HfSn2S5Se [Cm]; PET-OMAD-S+D3(BJ) (machine-learned potential) (remark: without LO-TO splitting); ω_max(Γ) 330 cm⁻¹
Cs2GeCS [P-6m2]; DFT-PBEsol (remark: without LO-TO splitting); ω_max(Γ) 469 cm⁻¹
WIrO4 [Cmmm]; MACE-MPA-0 (machine-learned potential) (remark: doubtful: it relaxed to a cell whose proportions differ from the given one's by over 8%; without LO-TO splitting); ω_max(Γ) 555 cm⁻¹
AuInSn [R-3m]; SevenNet-l3i5 (machine-learned potential) (remark: without LO-TO splitting); ω_max(Γ) 100 cm⁻¹